DFT results

Within EAM (force field), orthorhombic Pd4Au (Immm, no. 71) (+1.5% biaxial strain in the (010) plane, other dimensions held) is found to have a frequency of the lowest Γ-point optical mode (negative values denote imaginary frequencies) of 54.82 cm-1. CaZn2P (Cm) was studied in PET-OMat-S (machine-learned potential), where its frequency of the lowest Γ-point optical mode (negative values denote imaginary frequencies) equals 87.30 cm-1. Within PET-MAD-S 1.6 (machine-learned potential), tetragonal Nb4RuMo3 (P4/mmm, no. 123) is found to have a C44 of 53.51 GPa, a ν_VRH of 0.313, a polycrystalline longitudinal sound velocity of 5.225 km/s, a polycrystalline transverse sound velocity of 2.727 km/s and an elastic Debye temperature θD of 356.1 K. MgTiN2 (R-3m) was studied in PBEsol (remark: without LO-TO splitting), where its maximum zone-center phonon frequency (no LO-TO splitting) equals 680 cm-1. tetragonal CuSO4 (I-4, no. 82) (on the lattice of AgSO4) was studied in PBEsol+SOC, where its magnetic moment per atom equals 0.17 Bohr magnetons per atom. Within HSE06, monoclinic Ag2CO3 (P2_1/m, no. 11) (at 7.5 GPa) is found to have a frequency of the lowest Γ-point optical mode (negative values denote imaginary frequencies) of 22.43 cm-1. orthorhombic NbMo5 (Cmmm, no. 65) was studied in PET-OMAD-S (machine-learned potential), where its K0 equals 242 GPa. Within TM, Cr3Si-type Mo3Sn (-2% biaxial strain in the (001) plane) is found to have a mean atomic volume of 16.0 Å3/atom. tetragonal LuGe2NbO8 (I-4, no. 82) was studied in CAM-B3LYP, where its C33 equals 292.1 GPa, its C44 equals 73.47 GPa, its ν_VRH equals 0.312, its polycrystalline longitudinal sound velocity equals 7.003 km/s, its polycrystalline transverse sound velocity equals 3.661 km/s and its elastic Debye temperature θD equals 558.4 K. Within r2SCAN, orthorhombic BaAgSO (Pmmm, no. 47) is found to have a density of 5.508 g cm⁻³, an average nearest-neighbor distance of 2.507 Å, an average distance between O and its 2 nearest neighbours of 2.297 Å and an average distance between S and its 2 nearest neighbours of 2.360 Å. tetragonal RuRh (P4/nmm, no. 129) was studied in r2SCAN, where its in-plane ρλ product equals 3.702 10⁻¹⁶ Ω m² and its (ρλ)_c equals 5.182 10⁻¹⁶ Ω m². Within r2SCAN, rhombohedral InAl6P6As (R3m, no. 160) (on the lattice of GaAl6P6As) (remark: without LO-TO splitting) is found to have a maximum zone-center phonon frequency (no LO-TO splitting) of 500 cm-1. tetragonal Au2Cu2SnSb (I4mm, no. 107) was studied in LAK (remark: doubtful: it includes the strain energy of another functional's geometry), where its enthalpy of formation equals 0.05 eV per atom. Within PBEsol, tetragonal La2YGe (P4/mmm, no. 123) is found to have a C13 of 41.88 GPa, a C33 of 92.01 GPa, a C44 of 44.65 GPa, a directionally averaged bare plasma frequency of 4.013 eV, an ωp (basal plane) of 3.972 eV and a Drude plasma energy ħω_p along the c axis of 4.095 eV. Within PBEsol, hexagonal Zr4GaSiC2 (P-6m2, no. 187) (remark: without LO-TO splitting) is found to have a maximum zone-center phonon frequency (no LO-TO splitting) of 573 cm-1. Within LDA (VWN), NbMoGe4 (C2/m) is found to have an electronic density of states near the Fermi level (within about 0.2 eV) of 0.323 states/eV per atom.